First-principles data

interstitial Cl in the subsurface of Al-terminated θ-CuAl2(001), 1.4 Cl nm⁻², minimum-energy site for 2.15 Å ≤ depth ≤ 5 Å by rev-vdW-DF2 (remark: this method missed its lab check on pure metals; metastable, as a structure with a displaced host atom lies lower) → chlorine incorporation energy for μ_Cl = E(HCl) − ½ E(H2) (gas-phase references, negative if exothermic) 2.11 eV, energy difference ΔE with respect to Cl at the surface adsorption site 3.69 eV